L10 IrV, +1% biaxial strain in the (100) plane, other dimensions held by DFT-HSE06 => density of states within about 0.2 eV of the Fermi level 0.776 states/eV per atom, mean Fermi velocity 5.814 10⁵ m/s, energy relative to the unstrained cell 6.066 meV/atom, mean in-plane stress, positive in tension 6.974 GPa